Simulation summary

compound & symmetry & functional & result \\
\hline
nickel iron selenide Ni2FeSe4 & C2/m & r2SCAN & average volume per atom 17.9 Å^3/atom \\
hafnium nickel tin antimonide Hf10NiSnSb4 & I422 & r2SCAN & electric field gradient Vzz at Sb 13.8 ×10²¹ V/m²; EFG asymmetry parameter η at the Sb site 0.71; Sb quadrupolar coupling magnitude 181 MHz; Sb NQR frequency ν_NQR (highest line) 50.2 MHz \\
CuMgGe2O6 & C2/c & r2SCAN & minimum germanium–oxygen bond distance d_min 1.70 Å; minimum copper–oxygen bond distance d_min 1.95 Å; minimum magnesium–oxygen bond distance d_min 1.99 Å \\
strontium copper oxide SrCu2O3 & Cmmm & r2SCAN & m*h,a 0.63 m_0; effective mass of holes in the b direction 1.4 m_0 \\
La6CrGe2S14 & P1 & r2SCAN & elastic tensor component C11 94.3 GPa; elastic tensor component C12 46.4 GPa; elastic tensor component C13 46.3 GPa; elastic tensor component C22 104 GPa; elastic tensor component C23 40.5 GPa; elastic tensor component C33 105 GPa \\
Y2Cu3GaAl4 & P-4m2 & r2SCAN & DOS at the Fermi level 0.34 per eV per atom \\
MnZn4Po5 & I-4 & r2SCAN+rVV10 & magnetic moment 0.00 μB per atom \\
rubidium uranium tin selenide Rb3U3SnSe8 & R-3m & r2SCAN+rVV10 & Fermi-level DOS projected onto U 6d orbitals (per eV per U atom) 0.15; Fermi-level DOS projected onto U 5f orbitals (per eV per U atom) 1.12; Fermi-level DOS projected onto Sn 5s orbitals (per eV per Sn atom) 0.011; Fermi-level DOS projected onto Sn 5p orbitals (per eV per Sn atom) 0.003; Fermi-level DOS projected onto Se 4p orbitals (per eV per Se atom) 0.055 \\